Simulation summary

| Compound | Space group | Functional | Result | expt. |
|---|---|---|---|---|
| Sr4BiSbTe | I212121 | r2SCAN+rVV10 | density 5.37 g/cm³; energy above competing phases 1 meV/atom; cohesive energy 3.69 eV/atom | - |
| CuFeO2 | I-42d | r2SCAN+U | density 5.36 g/cm³; energy above competing phases 135 meV/atom | CuFeO2 (delafossite, R-3m): density = 5.41 g/cm³ |
| Sr4Mg8In3Ga3Al2N16 | Cm | DFT (r2SCAN) | density 4.70 g/cm³; energy above competing phases 102 meV/atom; cohesive energy 4.10 eV/atom | - |
| ZnPdO3 | P-31c | r2SCAN+rVV10 | density 6.92 g/cm³; energy above competing phases 51 meV/atom; cohesive energy 3.90 eV/atom | - |